Simulation summary

DFT (r2SCAN) gives P solute at the Σ3 (112)[1-10] STGB in fcc Cu (substitutional at a Cu site 3.0 Å from the GB plane, one solute per 0.63 nm²) (remark: this method missed its lab check) a segregation energy from a substitutional site in bulk Cu (negative if bound) of -0.30 eV. DFT (r2SCAN) gives Si at the Cu(111)/TiN(111) coincidence interface with N-terminated TiN (one solute per 0.66 nm² of interface, lattice-matched at 4:3 surface cells with a 30° twist, mismatch strain of -2.4% and -2.4% taken up by TiN) (remark: not checked against measurements; an idealized interface, with no sites tried inside the TiN) a segregation energy from a substitutional site in bulk Cu (negative if bound) (most stable site) of -0.25 eV. DFT (r2SCAN) predicts that Bi at the coincidence interface of Cu(111) with O-terminated α-quartz SiO2(0001) (one solute atom per 0.66 nm², matched at 4:1 surface cells, rotated by 0°, SiO2 strained by 2.8% and 2.8%) (remark: not checked against measurements; an idealized interface, with no sites tried inside the SiO2) has a segregation energy from a substitutional site in bulk Cu (negative if bound) (most stable site) of -1.09 eV. DFT (PBEsol) gives Pt impurity at the coincidence-matched Cu(111)/Ta(110) (bcc) heterointerface (area per solute 0.78 nm², surface cell ratio 14:10, relative rotation 10.2°, residual Ta strain 3.1% / -2.7%) (remark: not checked against measurements; an idealized interface, with no sites tried inside the Ta) a segregation energy from a substitutional site in bulk Cu (negative if bound) (most stable site) of -0.73 eV. DFT (r2SCAN) gives Co at the coincidence-site interface formed by joining Cu(111) to Ru(0001) (area per solute 0.72 nm², surface cell ratio 13:12, relative rotation 16.1°, residual Ru strain -2.7% / -2.7%) (remark: not checked against measurements; an idealized interface, with no sites tried inside the Ru) a segregation energy from a substitutional site in bulk Cu (negative if bound) (most stable site) of -0.15 eV. DFT (r2SCAN) predicts that interfacial Mg in the Cu(111)/Ta-TaN(0001) coincidence interface (Ta-terminated TaN, WC structure type) (one solute per 0.66 nm² of interface, lattice-matched at 4:3 surface cells with a 30° twist, mismatch strain of -0.6% and -0.6% taken up by TaN) (remark: not checked against measurements; an idealized interface, with no sites tried inside the TaN) has a segregation energy from a substitutional site in bulk Cu (negative if bound) (most stable site) of -0.03 eV. RPBE gives Ru at the coincidence-site-lattice (CSL) interface of Cu(111) and trigonal Ta2N(0001) with Ta termination (one solute per 0.72 nm² of interface, lattice-matched at 13:9 surface cells with a 13.9° twist, mismatch strain of -1.2% and -1.2% taken up by Ta2N) (remark: not checked against measurements; an idealized interface, with no sites tried inside the Ta2N) a segregation energy from a substitutional site in bulk Cu (negative if bound) (most stable site) of -0.75 eV. DFT (r2SCAN) gives interfacial Ti in the Cu(111)/Si3N4(0001) coincidence interface (beta polymorph of Si3N4) (substituting on the most compressed Cu site, one solute atom per 0.50 nm², matched at 9:1 surface cells, rotated by 0°, Si3N4 strained by -0.3% and -0.3%) (remark: not checked against measurements; an idealized interface, with no sites tried inside the Si3N4) a segregation energy from a substitutional site in bulk Cu (negative if bound) of 0.18 eV. DFT (PBEsol) predicts that Ag at the coincidence-site interface formed by joining Cu(111) to Ti(0001) (area per solute 0.66 nm², surface cell ratio 4:3, relative rotation 30°, residual Ti strain -0.6% / -0.6%) (remark: not checked against measurements; an idealized interface, with no sites tried inside the Ti) has a segregation energy from a substitutional site in bulk Cu (negative if bound) (most stable site) of -0.11 eV.